Calculated properties

1. FeV$_{3}$O$_{7}$ in R$\bar{3}$: r²SCAN largest spin moment on one atom 3.960 μB
2. EuMnSi$_{2}$O$_{6}$ in C2/c: PBE+U largest spin moment on one atom 6.740 μB
3. CrSeO$_{4}$ in C2/c: revPBE largest spin moment on one atom 3.633 μB
4. CaCrF$_{4}$ in I4/mcm, ferromagnetic configuration: AM05+U largest spin moment on one atom 3.744 μB
5. Ca$_{2}$TiMnO$_{6}$ in P4/mmm: AM05 (remark: not the ground state) largest spin moment on one atom 2.458 μB
6. Mo$_{4}$GaSe$_{8}$ in F$\bar{4}$3m: PBEsol largest spin moment on one atom 0.172 μB
7. Y2Mn2O7 in Fd-3m, spins ferromagnetic: PBEsol+U largest spin moment on one atom 2.992 μB
8. BaLaNi2O5 in P4/mmm: r²SCAN largest spin moment on one atom 1.380 μB
9. EuWC$_{2}$ in Pnma: PBE+U largest spin moment on one atom 6.640 μB
10. NaCoCl$_{3}$ in Cmcm, (001)-plane biaxial strain: +1.6%, cell clamped out of plane: PBE largest spin moment on one atom 2.525 μB, mean in-plane stress, positive in tension 1.350 GPa
11. NiBrI in R3m, (0001) plane strained biaxially by -1%: LDA largest spin moment on one atom 1.188 μB
12. BiFe$_{2}$AlO$_{6}$ in R3, [1$\bar{1}$00]–[0001] shear strain: +3.6%: LDA largest spin moment on one atom 3.880 μB